{"formula": "monoclinic Rb3TlIn2O6", "sg": "C2/m, No. 12", "xc": "r2SCAN", "volume [Å³/atom]": 15.9}
{"formula": "orthorhombic Ca4PtZn3", "sg": "Pmm2, No. 25", "xc": "r2SCAN", "volume [Å³/atom]": 25.2}
{"formula": "triclinic PuSe2I2", "sg": "P-1, No. 2", "xc": "r²SCAN+rVV10", "volume [Å³/atom]": 35.0}
{"formula": "orthorhombic Pu2HfH6", "sg": "Immm, No. 71", "xc": "r2SCAN", "volume [Å³/atom]": 11.1}
{"formula": "monoclinic K3LaU2Te6", "sg": "C2/m, No. 12", "xc": "r²SCAN+rVV10", "volume [Å³/atom]": 37.4}
{"formula": "RbHg3Br7", "sg": "C2/m", "xc": "r²SCAN+rVV10", "volume [Å³/atom]": 31.7}
{"formula": "hexagonal SmPdCd", "sg": "P-62m, No. 189", "xc": "r2SCAN", "volume [Å³/atom]": 22.2}
{"formula": "orthorhombic AgZn2Al", "sg": "Pmmm, No. 47", "xc": "r2SCAN", "volume [Å³/atom]": 15.4}
{"formula": "hexagonal Y3NiPt2Sn3", "sg": "P-62m, No. 189", "xc": "r2SCAN", "volume [Å³/atom]": 21.0}
{"formula": "Pu2Ru2CP2", "sg": "C2/m", "xc": "r2SCAN", "volume [Å³/atom]": 16.9}
{"formula": "orthorhombic Rb5YO4", "sg": "Pmmn, No. 59", "xc": "r²SCAN+rVV10", "volume [Å³/atom]": 24.6}
{"formula": "orthorhombic La4Ir", "sg": "Cmce, No. 64", "xc": "r2SCAN", "volume [Å³/atom]": 36.1}
{"formula": "Sr2CaAu4Zn3", "sg": "P-4m2", "xc": "r2SCAN", "volume [Å³/atom]": 23.1}
{"formula": "Nb3Co8Pt", "sg": "P3m1", "xc": "r2SCAN", "volume [Å³/atom]": 12.8}
{"formula": "tetragonal TiNbPdAu", "sg": "P4mm, No. 99", "xc": "r2SCAN", "volume [Å³/atom]": 16.6}
{"formula": "tetragonal K2CaSnTe4", "sg": "I-42m, No. 121", "xc": "r²SCAN+rVV10", "volume [Å³/atom]": 35.1}
{"formula": "orthorhombic ZrTiCo2", "sg": "Cmcm, No. 63", "xc": "r2SCAN", "volume [Å³/atom]": 15.0}
{"formula": "cubic HfIrZnAl", "sg": "F-43m, No. 216", "xc": "r2SCAN", "volume [Å³/atom]": 15.7}
{"formula": "PdSeBr3", "sg": "C2/c", "xc": "r²SCAN+rVV10", "volume [Å³/atom]": 31.3}
{"formula": "orthorhombic Ba2GeS3F2", "sg": "Pnma, No. 62", "xc": "r2SCAN", "volume [Å³/atom]": 23.0}
{"formula": "monoclinic Tl3SeF", "sg": "P21/m, No. 11", "xc": "r²SCAN+rVV10", "volume [Å³/atom]": 27.4}
{"formula": "CsKSnS3", "sg": "C2/m", "xc": "r²SCAN+rVV10", "volume [Å³/atom]": 32.4}
{"formula": "triclinic KAg2BiF8", "sg": "P-1, No. 2", "xc": "r2SCAN", "volume [Å³/atom]": 15.6}
{"formula": "monoclinic Sc3In2Te6", "sg": "C2/m, No. 12", "xc": "r²SCAN+rVV10", "volume [Å³/atom]": 30.8}